[r2SCAN+D3(BJ)] hexagonal Sc3SnP2 (P63/mmc): DOS within ~0.4 eV of E_F = 0.256 states/eV per atom